First-principles data

Formula & Case & Functional & Remark & Result \\
\hline
hydroxylated monoclinic HfO2(-111), with 2.3 terminal OH and 2.3 bridging OH per nm² & surface Hf atom (bonded to 6 O; 2.1 Å below the adsorbate-free surface's top heavy atom) beside the adsorbed product of the step O-H* + (O)2Hf(NMe2)2* → (O)3Hf(NMe2)* + HNMe2 (earlier: Hf(NMe2)4 binds at O-H and loses NMe2 as HNMe2, then the grafted group loses NMe2 as HNMe2 to another O-H), coverage 0.76 per nm² & r2SCAN+rVV10 & the product may have lower forms & smallest bonded Hf–O distance 2.04 angstrom; largest bonded Hf–O distance 2.18 angstrom \\
β-Si$_3$N$_4$(0001) (6.0 NH$_2$/nm², 6.0 NH/nm²) & Hf atom (bonded to 4 O, and to N of the surface) of intact adsorbed Hf(OEt)4, 0.67 nm⁻² coverage & r2SCAN+rVV10 & - & smallest bonded Hf–O distance 1.93 angstrom; largest bonded Hf–O distance 2.00 angstrom; Hf(adsorbate)-N(surface) bond distance 2.35 angstrom; vertical position with respect to the top non-H surface atom prior to adsorption 2.3 angstrom \\
Mo(110), with half a layer of O in threefold hollows (2×1) & Hf atom (bonded to 4 O, and to 2 O of the surface) of intact adsorbed Hf(OMe)4, coverage 0.89 per nm² & r2SCAN+rVV10 & - & smallest bonded Hf–O distance 1.91 angstrom; largest bonded Hf–O distance 2.21 angstrom; shortest Hf–O bond length to the surface 2.20 angstrom; distance from Hf to the farthest surface O atom bonded to it 2.23 angstrom; vertical position with respect to the top non-H surface atom prior to adsorption 1.8 angstrom \\
α-cristobalite SiO$_2$(101) slab with single (Q3) silanols at a coverage of 4.9 nm⁻² & Hf atom (in C2H8AlHfO3; bonded to 3 O, and to 2 O of the surface) of the adsorbed product of the step Hf-O-H* + AlMe3 → Hf-O-AlMe2* + CH4 (earlier: HfCl4 binds at O-H and loses Cl as HCl, then H2O replaces the grafted group's Cl with OH, releasing HCl (three times)), 0.61 nm⁻² coverage & r2SCAN+rVV10 & the product may have lower forms & smallest bonded Hf–O distance 1.95 angstrom; largest bonded Hf–O distance 2.07 angstrom; shortest Hf–O bond length to the surface 1.93 angstrom; distance from Hf to the farthest surface O atom bonded to it 2.25 angstrom; vertical position with respect to the top non-H surface atom prior to adsorption 1.0 angstrom \\
(0001)-oriented α-Al$_2$O$_3$ with its surface hydroxylated to 15.3 bridging OH per nm² & Hf atom (bonded to 4 O, and to O of the surface) of intact adsorbed Hf(OEt)4, 0.73 nm⁻² coverage & r2SCAN+rVV10 & - & smallest bonded Hf–O distance 1.93 angstrom; largest bonded Hf–O distance 2.00 angstrom; Hf(adsorbate)-O(surface) bond distance 2.28 angstrom; vertical position with respect to the top non-H surface atom prior to adsorption 2.5 angstrom \\